Calculated properties

[DFT-PBEsol] RbS4TlY2 (space group P-6m2): min. optical phonon freq. at Γ (imag. as negative) = 42.17 1/cm